Calculated properties

vacancy-compensated Yb-doped Pca2₁ HfO₂, Yb on 6.25% of cation sites and vacancies on 1.56% of O sites, no applied stress, Hf₃₀Yb₂O₆₃ quasirandom supercell (one configuration), homogeneous reversal via polar-spacer layer interchange
functional: r²SCAN+rVV10
remark: this method missed its lab check; another path to the same state is lower; real films switch at far lower fields
intrinsic coercive field from the path's steepest slope (forward): 17.7 MV/cm
intrinsic coercive field from the path's steepest slope (backward): 15.6 MV/cm

4H-silicon carbide, rhodium interstitial (Rhᵢ), μ_tot(q = +1) = 2 μB, μ_tot(q = 0) = 1 μB, q = +1 in a metastable atomic configuration
functional: HSE06
remark: such energies were too low in their lab check
vertical emission energy if radiative (electron capture at charge +1): 1.63 eV
vertical photoionization energy (electron release from charge 0): 2.77 eV
vertical emission energy if radiative (hole capture at charge 0): 0.37 eV
vertical photoionization energy (hole release from charge +1): 1.51 eV

Ti vacancy in a stack of monoclinic HfO2(010) between TiN(001) electrodes with 3.7 more O per nm², at interface 1 in the electrode's terminating plane, bound to 5 N + 1 O, defect density 9.4×10¹³ per cm²
functional: LAK
remark: one site in one model; not checked against measurements
formation energy at the electrode's Fermi level (against hcp Ti): 3.68 eV

OH-terminated amorphous Al₂O₃ (7.2 OH nm⁻²), reaction O-H* + Hf(NMe2)4 → O-Hf(NMe2)3* + HNMe2 (Hf(NMe2)4 = tetrakis(dimethylamido)hafnium) at a full inhibitor layer of aniline (bound by aniline + OH* → C6H6N* + H2O; 4.5 per nm²), A = 1.11 nm², P = 10 Pa
functional: transition-state theory on HSE06-D3(BJ)//r²SCAN+rVV10
remark: not checked against measurements; from a constrained structure, not a true saddle; one patch of a glass that a learned potential made; the slab has a lower form; with estimated vibrations
log10 of the rate constant of the reaction from the adsorbed state in s⁻¹ (250 °C): -86.6

OH-terminated amorphous Ta₂O₅ (4.7 OH nm⁻²), reaction Ru(tmm)(CO)3 → Ru(tmm)(CO)2* + CO (Ru(tmm)(CO)3 = tricarbonyl(trimethylenemethane)ruthenium) at a full inhibitor layer of aniline (bound by aniline + OH* → C6H6N* + H2O; 3.9 per nm²), less one molecule per cell,, A = 1.27 nm², P = 10 Pa
functional: transition-state theory on HSE06-D3(BJ)//r²SCAN+rVV10
remark: not checked against measurements; one patch of a glass that a learned potential made; the slab has a lower form; with estimated vibrations
log10 of the rate constant of the reaction from the adsorbed state in s⁻¹ (250 °C): -6.7

gallium nitride, fluorine interstitial (Fᵢ), charge -1, C3v symmetry, local vibrational mode: the 4th highest of 4 found about its light atoms, in a phonon gap
functional: r2SCAN
remark: its lab check passed, but had no case like this; further local modes may be missing
harmonic wavenumber: 388 cm-1

m-hafnium oxide, arsenic dopant on an oxygen site (As_O), 3-coordinate O site, mean O–Hf bond length 2.08 Å, spin-only moments 0 μB (charge +3) and 1 μB (charge +2), charge +3 in a higher-lying local minimum
functional: HISS
remark: it has rearranged away from the named sites; one charge is never the lowest (negative U); such barriers missed their lab check, and real ones can be far lower
classical capture barrier from the configuration-coordinate curves (electron capture at charge +3): 1.21 eV
Marcus capture barrier (electron capture at charge +3): 0.36 eV

aqueous conversion of [Fe(C2H2N3)(H2O)5]⁺ (octahedral, quintet, ligand bound by 1 ring N) to [Fe(C2H3N3)(OH)(H2O)3]⁺ (trigonal bipyramidal, quintet, ligand bound by 1 ring N, protonated at ring N), balanced by liquid water; ligand, in any protonation state: 1,2,4-triazole
functional: PBE0-D3(BJ)/SMD//B3LYP-D4 with no outer waters
remark: not checked against measurements
standard Gibbs energy change at 25 °C: 11.6 kJ/mol

step with initial state cyclo[CCCH(O)CHCH]* and final state CCHCHCH(C)O* on Ru (101̄1)
functional: optB88-vdW//rev-vdW-DF2
remark: the same calculation in rev-vdW-DF2 missed its lab check; the saddle has no imaginary mode on a rigid slab; DFT didn't follow the whole path
activation barrier from the adsorbed reactant: 0.35 eV

amorphous InGaZnO₄ surface with 6.9 OH groups per square nanometer, reaction O-H* + BCl3 → O-BCl2* + HCl (first ligand exchange), 1.16 nm² supercell
functional: r²SCAN+rVV10
remark: one patch of a glass that a learned potential made; other bonds change too; the saddle covers only part of the step; charges from the smooth valence density
Bader charge of the reacting H atom at the transition state: 0.67 e
Bader charge of the reacting B atom at the transition state: 2.11 e
Bader charge of the reacting Cl atom at the transition state: -0.65 e

polar orthorhombic HfO₂ (space group 29) with a cation-site Ce fraction of 6.25%, uniform switching through the tetragonal structure, (001) film, ε_biax = -2%, one quasirandom Hf₃₀Ce₂O₆₄ cell
functional: PBEsol
remark: the same calculation in r2SCAN+rVV10 missed its lab check; real films switch at far lower fields
intrinsic coercive field from the path's steepest slope (forward): 16.5 MV/cm
intrinsic coercive field from the path's steepest slope (backward): 15.9 MV/cm

gas-phase reaction LaCp3(OH2) → LaCp3 + H2O
functional: a collision-limit estimate on PBE0-D3(BJ)
remark: not checked against measurements
log10 of an upper bound on the high-pressure rate constant in s⁻¹ (200 °C): 10.4
log10 of an upper bound on the high-pressure rate constant in s⁻¹ (300 °C): 11.3
log10 of an upper bound on the high-pressure rate constant in s⁻¹ (400 °C): 12.0

free-standing brookite TiO₂ nanosheet with (100) faces and 3 cation layers, indexed with a = 9.2 Å, b = 5.4 Å, c = 5.1 Å, no adsorbates
functional: r²SCAN+rVV10
remark: not checked against measurements; the k-mesh can miss a band edge
ionisation energy (face with the higher vacuum level): 8.36 eV
ionisation energy (face with the lower vacuum level): 8.19 eV
electron affinity (face with the higher vacuum level): 5.19 eV
electron affinity (face with the lower vacuum level): 5.01 eV
calculated band gap (counting any surface states): 3.2 eV

*MoO₂Br → *MoO₂ + *Br over Mo(110)
functional: r²SCAN+rVV10//rev-vdW-DF2
remark: the same calculation in rev-vdW-DF2 missed its lab check; an earlier saddle may be higher
activation barrier from the adsorbed reactant: 0.38 eV

α-AlF3(01-12) with one added AlF3 unit, reaction Al* + 3 F* + 2 SiCl4(g) → AlFCl2(g) + 2 SiFCl3(g) at the added Al atom (originally bonded to 5 F), 1.92 nm² cell
functional: rev-vdW-DF2//r²SCAN+rVV10
remark: r2SCAN+rVV10 missed its lab check on which materials etch
overall reaction energy per atom removed: 2.37 eV

ion-pair production in the gas phase (e + BCl(NH₂)₂ → B(NH₂)₂⁺ + Cl⁻ + e)
functional: ωB97M-V//ωB97X-D3(BJ)
remark: not checked against measurements
thermochemical threshold energy at 0 K: 7.46 eV